{"compound": "zircon gadolinium vanadate", "method": "r²SCAN+U", "saturation magnetization [T]": 0.00, "energy gain of the FM state over the most stable alternative spin configuration [meV per magnetic atom]": -1}
{"compound": "Cl7Co2W", "space_group": "P2/c", "method": "r²SCAN+U+rVV10", "saturation magnetization [T]": 0.40}